Computed values

When Mo1 Si4 W1 (space group P4/mmm, No. 123) is calculated with DFT (r2SCAN), the formation energy is -0.39 eV per atom.
We ran Meep, on r²SCAN on Co2 La3 Sn7 (space group Cmmm, No. 65) and found that its wire-grid extinction ratio at 193 nm is 14.8 dB and its wire-grid transmittance at 193 nm is 30 %.
When ZrOsGe (space group P-62m) is calculated with DFT (r2SCAN), the volume is 16.6 Å³ per atom.
We ran DFT (r2SCAN) on the (010) face of Ga1 Gd1 (space group Cmcm, No. 63) and found that its surface energy is 0.83 J/m².
We ran hybrid DFT (HSE06) on Cu4 Ge1 O4 (space group P4$_{2}$/n, No. 86) and found that its computed band gap is 1.74 eV.
When Ti2Ni3P3 (space group Pnma) is calculated with DFT (r2SCAN), the bulk modulus is 186 GPa.
When huntite-type YGa$_{3}$(BO$_{3}$)$_{4}$ (element: O, site: O2) is calculated with BSE on r²SCAN, the depth of the O K edge's first peak under the conduction band by the Bethe-Salpeter equation is 0.6 eV and the linear dichroism of the O K edge is 2.70 Mb.
We ran DFT (r2SCAN) on Ba3 Bi1 O9 Pb2 (space group P$\bar{1}$, No. 2) and found that its magnetic moment is 0.00 μB per atom.
When LaZn9Al2 (space group I41/amd) is calculated with r²SCAN, with independent particles, the film's extinction coefficient k at 365 nm is 3.98 and the film's refractive index n at 365 nm is 1.68.
We ran hybrid DFT (HSE06) on geikielite (MgTiO3) (space group R-3) and found that its computed least direct gap is 5.34 eV. In the lab, it shows a band gap of 3.7 eV (geikielite).
When the (11$\bar{2}$0) face of Co1 Ga1 Mn1 (space group P3m1, No. 156) is calculated with DFT (r2SCAN), the work function is 4.60 eV.
We ran r²SCAN+rVV10 on the (10$\bar{1}$1) face of Ga1 Ge2 Na6 (space group R$\bar{3}$m, No. 166) (remark: perhaps lowered by a distortion) and found that its surface energy is 0.40 J/m².